{"formula": "the gas-phase dissociative ionization e⁻ + HfF(NH3) → Hf(NH3) + F⁺ + 2 e⁻", "xc": "ωB97M-V//ωB97X-D3(BJ)", "remark": "not checked against measurements", "0 K thermochemical threshold energy [eV]": 24.63}
{"formula": "amorphous AlF3", "case": "ligand transfer F* + Hhfac → hfac* + HF, which hands hfac to a top Al atom (originally bonded to 5 F), surface area of 1.39 nm² per cell", "xc": "ωB97M-V//r2SCAN+rVV10", "remark": "not checked against measurements; one site of one small amorphous model", "adsorption energy before reaction (negative if bound) [eV]": -1.69, "ΔE_rxn (separated reactants → adsorbed products, before desorption) [eV]": -0.17, "reaction energy from the separated reactants to the separated products, in the surface's lowest form found [eV]": -0.45}
{"formula": "Ge (germanium)", "sg": "Fd-3m", "case": "As_Ge at the ISF on the (111) plane, net charge +1 e", "xc": "DFT (r2SCAN)", "remark": "not checked against measurements", "segregation energy at the site closest to the fault plane (negative = bound) [eV]": -0.032}
{"formula": "gas-phase dissociation HfMeCl2 → HfCl2 + CH3", "xc": "r2SCAN-D4//ωB97X-D3(BJ)", "remark": "not checked against measurements", "0 K bond dissociation energy [eV]": 3.19}
{"formula": "otherwise H-terminated Si(110)", "case": "reaction SiH2Cl2(g) → SiH2Cl* + Cl* (dissociative adsorption; SiH2Cl goes to the Ge atom and Cl to the Si atom) at two bonded surface atoms (bare Si and bare Ge), A = 1.25 nm² per surface cell", "xc": "transition-state theory on RPBE//r2SCAN+rVV10", "remark": "r2SCAN+rVV10 missed its lab check on barriers", "log₁₀ of the rate of crossing the barrier from the gas, per free site, in s⁻¹, at p = 1 Torr and T = 400 °C": -3.8, "log₁₀ of the rate of crossing the barrier from the gas, per free site, in s⁻¹, at p = 1 Torr and T = 600 °C": -2.7, "log₁₀ of the rate of crossing the barrier from the gas, per free site, in s⁻¹, at p = 1 Torr and T = 800 °C": -1.9, "log₁₀ of the rate of crossing the barrier from the gas, per free site, in s⁻¹, at p = 1 Torr and T = 1000 °C": -1.4}
{"formula": "OH-terminated α-cristobalite SiO2(101) with 4.9 single Si-OH groups per nm²", "case": "band of the Si-O stretch of O bonded to Hf and Si (mixed with the Hf-O stretch of O bonded to Hf and Si; one mode per cell) at the reacting site after the step O-H* + HfBr4 → O-HfBr3* + HBr, in-plane cell area of 1.6 nm²", "xc": "rev-vdW-DF2", "remark": "not checked against measurements; the product may have lower forms", "infrared intensity per cell for polarization perpendicular to the surface [km/mol]": 390}
{"formula": "adsorbed SiH3SiH2SiH2 on Ni/Si-terminated NiSi(111)", "xc": "rev-vdW-DF2", "shortest bond from adsorbate Si to surface Si [Å]": 2.32, "nearest-neighbour Si_ads–Ni_surf distance [Å]": 2.55, "nearest-neighbour H_ads–Ni_surf distance [Å]": 1.71, "length of the longest Si-H bond within the adsorbed species [Å]": 1.60, "longest intra-adsorbate Si-Si bond length [Å]": 2.36}
{"formula": "Rh (rhodium)", "sg": "Fm-3m", "case": "Co diffusion by exchange with a vacancy, substitutional on the Rh site, paired with V_Rh", "xc": "RPBE on r2SCAN geometries", "remark": "not checked against measurements", "migration energy for three-dimensional diffusion [eV]": 1.49, "highest transition-state energy among the impurity hops, referenced to the ground-state impurity–vacancy complex [eV]": 1.16, "impurity–vacancy binding energy (positive if attractive) [eV]": 0.03}
{"formula": "clean Si(001)-(2×1)", "case": "reaction C2H4(g) → C2H4* (addition to dangling bonds; one C atom bonds to each site) at neighbouring atoms of two dimers in one row (bare Si and bare Si), A = 2.36 nm² per surface cell", "xc": "RPBE//r2SCAN+rVV10", "remark": "not checked against measurements", "adsorption energy before reaction (negative if bound) [eV]": -0.18}
{"formula": "the gas-phase ligand exchange ScCl3 + Al(C2H5)3 → Sc(C2H5)Cl2 + Al(C2H5)2Cl", "xc": "collision-limit rate theory on ωB97M-V//ωB97X-D3(BJ)", "remark": "not checked against measurements; no saddle was found, and the real rate may be far lower; the pair may be trapped as a complex", "upper limit to log₁₀ k at 100 °C (high-pressure limit, k in cm³ molecule⁻¹ s⁻¹)": -11.5, "upper limit to log₁₀ k at 200 °C (high-pressure limit, k in cm³ molecule⁻¹ s⁻¹)": -10.8, "upper limit to log₁₀ k at 300 °C (high-pressure limit, k in cm³ molecule⁻¹ s⁻¹)": -10.4, "upper limit to log₁₀ k at 400 °C (high-pressure limit, k in cm³ molecule⁻¹ s⁻¹)": -10.1}
{"formula": "gas-phase dissociation MgMe(OH) → Mg(OH) + CH3", "xc": "B2GP-PLYP-D3(BJ)//ωB97X-D3(BJ)", "remark": "not checked against measurements", "0 K bond dissociation energy [eV]": 2.65}
{"formula": "the gas-phase reaction AuCl(C2Me2) → AuCl + butyne", "case": "C2Me2: 2-butyne, butyne: 2-butyne", "xc": "r2SCAN-D4//PBE0-D3(BJ)", "remark": "this method missed its lab check", "bond dissociation energy at 298 K (as an enthalpy) [kJ/mol]": 220.5}
{"formula": "vapor-phase oxidative addition (OA) step Co(CO)3 + SiH2Cl2 → Co(SiH2Cl)Cl(CO)3", "xc": "ωB97M-V//ωB97X-D3(BJ)", "remark": "this method missed its lab check on activation energies", "doublet TS enthalpy relative to isolated reactants (T = 298 K) [kJ/mol]": 4.0}
{"formula": "As substituting for one Al atom in the top layer of Al/Ir-terminated IrAl(110)", "xc": "r2SCAN+rVV10 on rescaled rev-vdW-DF2 geometries", "remark": "the same calculation in rev-vdW-DF2 missed its lab check on pure metals", "ΔE_sub (As from AsH3(g) − 3/2 H2(g), Al to Al(s)) [eV]": 0.22, "ΔE_seg (this site minus the equivalent site at 4.4 Å depth) [eV]": -2.95}
{"formula": "amorphous In-Ga-Zn oxide (In:Ga:Zn = 4:2:3)", "case": "In atom (bonded to 6 O at 2.03 to 2.33 Å), defect-free, quenched sample 4", "xc": "HSE06 on r2SCAN geometries", "remark": "such values missed their lab check, which had only other elements; a learned potential made the glass", "¹¹⁵In quadrupolar coupling constant C_Q [MHz]": 285}
{"formula": "single Ru atom on free-standing ML 1T-HfS2 with a top-bottom S vacancy pair at the shortest possible separation", "xc": "rev-vdW-DF2 on r2SCAN+rVV10 geometries", "remark": "the same calculation in r2SCAN+rVV10 missed its lab check", "E_bind at the most favourable binding site, free-atom reference, positive when bound [eV]": 6.84, "energy at the penetration transition state, referenced to the free atom [eV]": -5.50, "ΔE at the most stable site, relative to an adatom on the defect-free sheet [eV]": -1.88, "energy at the through-sheet saddle point with respect to an adatom on the defect-free sheet [eV]": -0.54}
{"formula": "amorphous indium gallium zinc oxide with an atomic ratio of In:Ga:Zn = 1:1:4", "case": "O atom (bonded to 2 In and 2 Zn; 3.06 Å from the defect) at an O vacancy (charge +2; the missing O was bonded to 1 In and 3 Zn; nearest metals In at 1.6 Å, Zn at 2.5 Å, Zn at 2.5 Å, Zn at 2.7 Å and Ga at 3.0 Å)", "xc": "HSE06 on r2SCAN geometries", "remark": "such values missed their lab check; a learned potential made the glass", "¹⁷O QCC (C_Q) [MHz]": -2.98}
{"formula": "TaF5 on (1×1)-H/Ru(0001), H at fcc sites", "case": "0.99 intact molecules per nm²", "xc": "r2SCAN+rVV10", "deformation energy of the substrate [eV]": 0.01, "distortion energy of the adsorbate, E_dist,ads [eV]": 0.16, "interaction energy of adsorbate and substrate frozen in their adsorbed geometries [eV]": -0.60, "adsorption energy contribution from nonlocal vdW correlation [eV]": -0.35, "zero-point energy change upon adsorption (ΔZPE) [eV]": 0.01, "highest harmonic wavenumber of the adsorbate [cm^-1]": 732}
{"formula": "Ag self-diffusion in bulk fcc Ag", "xc": "DFT (PBEsol)", "remark": "the same calculation in r2SCAN missed its lab check", "Evf of Ag [eV]": 0.99, "E_f(Ag_i) [eV]": 3.49}
{"formula": "pair of bare Pt(111) and, as its reference, amorphous SiO2 with 4.1 OH/nm²", "case": "initial uptake of bis(ethylbenzene)molybdenum with no inhibitor, at 10 Pa precursor", "xc": "transition-state theory on r2SCAN+rVV10 (no better than guessing on published processes)", "remark": "this method missed its lab check on sticking probabilities; first steps on ideal surfaces, not a film's selectivity; one patch of a glass that a learned potential made; the limits are for a further step that takes 1 s or no time; the slab has a lower form; this approach missed its lab check on selectivity; uptake on Pt(111) may be too high; uptake on SiO2 is rough", "lower limit of log_10[R_uptake(Pt(111))/R_uptake(SiO2)] at 150 °C": 5.9, "lower limit of log_10[R_uptake(Pt(111))/R_uptake(SiO2)] at 250 °C": 5.9, "lower limit of log_10[R_uptake(Pt(111))/R_uptake(SiO2)] at 350 °C": 5.9, "orders of magnitude by which uptake on Pt(111) is faster than on SiO2 at 150 °C, upper limit": 7.4, "orders of magnitude by which uptake on Pt(111) is faster than on SiO2 at 250 °C, upper limit": 9.7, "orders of magnitude by which uptake on Pt(111) is faster than on SiO2 at 350 °C, upper limit": 11.3}
{"formula": "gaseous TaOCl", "case": "name: chlorooxotantalum", "xc": "ωB97X-D3(BJ)", "remark": "a ground state's spin is unsure; lacks the spin-orbit correction", "harmonic vibrational wavenumber (mode 1 of 3, in increasing order) [cm^-1]": 168, "harmonic vibrational wavenumber (mode 2 of 3, in increasing order) [cm^-1]": 404, "harmonic vibrational wavenumber (mode 3 of 3, in increasing order) [cm^-1]": 1048}
{"formula": "the reaction CH3C(CH)CH* → CH3C(C)CH* + H* on Al/Sc-terminated Al3Sc(111)", "xc": "rev-vdW-DF2", "r(C···H) of the scissile bond in the transition structure [Å]": 1.57, "ν_imag of the transition state (magnitude, slab frozen) [cm^-1]": 1205, "q_ads(TS), net Bader charge [e]": -2.83, "ZPE correction to the forward barrier [eV]": -0.20}
{"formula": "Hf(N(CH3)2) adsorbed on Si-terminated HfSi(210) (axes b < c < a)", "xc": "rev-vdW-DF2", "q_ads (Bader) [e]": 0.31, "ΔΦ (after minus before adsorption) at one adsorbate per 1.07 nm² [eV]": -1.12, "highest harmonic vibrational frequency of the adsorbate [cm^-1]": 3029}
{"formula": "WSi2 (tungsten disilicide)", "sg": "I4/mmm", "case": "unsupported 0.39-nm-thick nanosheet with (001) faces, made, slab of 3 atomic planes cleaved to leave Si 1.29 Å above the underlying W plane on each face, conduction along [010] at 300 K", "xc": "PBEsol on rescaled r2SCAN geometries", "remark": "not checked against measurements; a lower magnetic state may have been missed", "width-normalized ballistic conductance at ΔEF = -0.2 eV [G₀/nm]": 6.82, "width-normalized ballistic conductance at ΔEF = -0.1 eV [G₀/nm]": 8.24, "width-normalized ballistic conductance at ΔEF = +0.1 eV [G₀/nm]": 7.50, "width-normalized ballistic conductance at ΔEF = +0.2 eV [G₀/nm]": 8.04}